Simulation summary

At the r2SCAN+U+rVV10 level, LiCrPO4 (Fdd2) shows a mass per unit volume of 3.52 g/cm³ and a formation energy with respect to competing phases of 56 meV atom⁻¹. According to r2SCAN+rVV10, NaPt4Be2As2 (P4/mmm) has a magnetic moment per atom of 0.00 μ_B/atom.